r²SCAN+rVV10 gives an isolated slab with 8 metal-atom layers built from bulk ferroelectric Pca21 ZrO2 in the (101) orientation (polar c axis, 1 O replaced by N on the positive surface and 1 by F on the negative surface per 37 Å² cell) (remark: not checked against measurements) a mean bond length in cation layer 7 (counted from the polarization's positive face) of 2.144 Å and a mean bond length in cation layer 8 (counted from the polarization's positive face) of 2.060 Å.
r²SCAN+rVV10 predicts that an m-Hf0.5Zr0.5O2 (001) slab in vacuum (P21/c, 7 cation layers) (Hf and Zr ordered on alternating planes, unpassivated) (remark: not checked against measurements) has a mean bond length in cation layer 7 (counted from the face with the higher vacuum level) of 2.061 Å.
r²SCAN+rVV10 predicts that an isolated slab with 16 metal-atom layers built from bulk ferroelectric Pca21 HfO2 in the (011) orientation (polar axis [001], no adsorbates, faces labeled by the initial (as-cut) polarization direction) (remark: not checked against measurements; the film left that phase as it relaxed, and what it became depends on the search; the phase may yet survive in DFT; a lower form may have been missed) has a mean bond length in cation layer 7 (counted from the polarization's positive face) of 2.114 Å, a mean bond length in cation layer 8 (counted from the polarization's positive face) of 2.115 Å, a mean bond length in cation layer 9 (counted from the polarization's positive face) of 2.115 Å, a mean bond length in cation layer 10 (counted from the polarization's positive face) of 2.114 Å, a mean bond length in cation layer 11 (counted from the polarization's positive face) of 2.116 Å and a mean bond length in cation layer 12 (counted from the polarization's positive face) of 2.113 Å.